{"formula": "ZnCu2PdY4", "sg": "R-3m", "case": "(11-20) face, 7.3-Å-thick slab", "xc": "GGA-PBEsol", "surface energy [J/m2]": 1.2}
{"formula": "Ti2Pd2Ag", "sg": "P4/mbm", "case": "(100) surface, 7.4 Å film", "xc": "r2SCAN+D3(BJ)-ATM", "surface energy [J/m2]": 2.2}
{"formula": "SrLa4Se5", "sg": "I4/mmm", "case": "(110) surface, 9.1 Å film", "xc": "HSE06", "remark": "doubtful: it includes the strain energy of another functional's geometry", "surface energy [J/m2]": 0.5}
{"formula": "Zn4Rh5Si", "sg": "P4/mmm", "case": "(110) face, 4.2-Å-thick slab", "xc": "r2SCAN+SOC", "remark": "doubtful: it includes the strain energy of another functional's geometry", "surface energy [J/m2]": 1.9}
{"formula": "Ni6ZnGa8", "sg": "R-3", "case": "(0001) surface, 9.7 Å film", "xc": "HSE06", "remark": "doubtful: it includes the strain energy of another functional's geometry", "surface energy [J/m2]": 1.5}
{"formula": "ordered In0.5Al0.5As0.5Sb0.5", "sg": "R3m", "case": "(11-20) face, 6.5-Å-thick slab", "xc": "GGA-PBEsol", "surface energy [J/m2]": 0.6}
{"formula": "Sn2In", "sg": "I4/mmm", "case": "(001) face, 22.1-Å-thick slab", "xc": "LDA+SOC", "remark": "doubtful: it includes the strain energy of another functional's geometry", "surface energy [J/m2]": 0.5}
{"formula": "MoCo3Ni4", "sg": "I4/mmm", "case": "(100) surface, 5.2 Å film", "xc": "EAM (force field)", "surface energy [J/m2]": 1.9}
{"formula": "ZnPdZrMg", "sg": "F-43m", "case": "(110) face, 13.7-Å-thick slab", "xc": "HSE06", "remark": "doubtful: it includes the strain energy of another functional's geometry", "surface energy [J/m2]": 1.5}
{"formula": "Pt2Hf", "sg": "I4/mmm", "case": "(100) face, 8.6-Å-thick slab", "xc": "GGA-PBEsol", "surface energy [J/m2]": 2.3}
{"formula": "AgEuSeF", "sg": "P4/nmm", "case": "(100) face, 10.2-Å-thick slab", "xc": "SevenNet-l3i5 (machine-learned potential)", "surface energy [J/m2]": 0.5}
{"formula": "ZnRh3W2", "sg": "P4/mmm", "case": "(110) face, 5.9-Å-thick slab", "xc": "PET-MAD-S 1.6 (machine-learned potential)", "surface energy [J/m2]": 2.9}